Calculated properties

| formula | symmetry | method | E_f [eV/atom] |
|---|---|---|---|
| CrFe2Ni | I4/mmm | DFT-r2SCAN | 0.0 |
| PtIr2Nb3 | P4/mmm | DFT-r2SCAN | -0.6 |
| InZn6Ba12 | Im-3 | DFT-r2SCAN | -0.2 |
| Ra2H2Po | I4/mmm | r2SCAN+rVV10 | -1.1 |